First-principles data

vdW-DF2 predicts that SiMe3(NH2) adsorbed on bare Cu(111) (coverage 1.14 per nm², intact) has a shortest N(adsorbate)-Cu(surface) bond length of 2.31 Å.